Calculated properties

- MgZnGa2Al2O8 (space group Imm2): r2SCAN+rVV10 (remark: doubtful: it includes the strain energy of another functional's geometry) enthalpy of mixing ΔH_mix from the Imma end members MgGaAlO4 and ZnGaAlO4 -1.283 meV atom⁻¹